Simulation summary

[PBEsol] carbon, substitutional B (B_C) in a sheet, 1 in 32 (remark: doubtful: the moment doesn't fit the electron count, so bands are partly filled on this k-mesh): net spin magnetisation per cell = 0.556 μ_B, maximum local spin moment = 0.015 μ_B
[r²SCAN] matlockite-type BaFCl (space group P4/nmm), neutral Cl vacancy, 24-atom cell: net spin magnetisation per cell = 1 μ_B, maximum local spin moment = 0.017 μ_B
[PBEsol+D3(BJ)] Bi1 Sb1 Te3, substitutional Si on the Bi site (Si_Bi) in a sheet, 12.5% Si (remark: doubtful): net spin magnetisation per cell = 0.428 μ_B, maximum local spin moment = 0.052 μ_B
[PBE] half-Heusler titanium cobalt antimonide (space group F-43m), neutral vacancy on the Co sublattice (V_Co), 24-atom cell (remark: doubtful: the moment doesn't fit the electron count, so bands are partly filled on this k-mesh): net spin magnetisation per cell = 0.755 μ_B, maximum local spin moment = 0.124 μ_B
[rev-vdW-DF2] H2 Mn1 O2 (space group C2/m), neutral H interstitial (H_i), 30-atom cell (remark: doubtful): net spin magnetisation per cell = 0.048 μ_B, maximum local spin moment = 4.421 μ_B
[r²SCAN] Al1 Ga4 N6 Y1 (space group Cm), neutral vacancy on the Ga sublattice (V_Ga) (site 2 of 2), 36-atom cell: net spin magnetisation per cell = 3 μ_B, maximum local spin moment = 0.575 μ_B
[PBE] silicon(IV) oxide (space group C2), substitutional N on the O site (N_O) (site 5 of 5), 12.5% N: net spin magnetisation per cell = 1 μ_B, maximum local spin moment = 0.285 μ_B
[PBE] Al1 As1 In2 P2 (space group P3m1), substitutional Zn on the Al site (Zn_Al), under +1.5% of biaxial strain in the (0001) plane (on the ordered crystal's own axes), 1 in 4 (remark: doubtful): net spin magnetisation per cell = 0.349 μ_B, maximum local spin moment = 0.026 μ_B